Calculated properties

P42/nmc-phase Hf<sub>0.5</sub>Zr<sub>0.5</sub>O<sub>2</sub> whose cation sites are 9.38% Ni and whose O sites are 4.69% vacant, the vacancies compensating the dopant, zero stress, one Zr<sub>15</sub>Hf<sub>14</sub>Ni<sub>3</sub>O<sub>61</sub> special quasirandom structure (SQS) by r2SCAN+rVV10 (remark: the tetragonal cell is distorted, and is tetragonal only on average) → mean Born effective charge of Ni 2.17 e, mean Born effective charge of Hf 5.18 e, mean Born effective charge of Zr 5.28 e, mean Born effective charge of O -2.60 e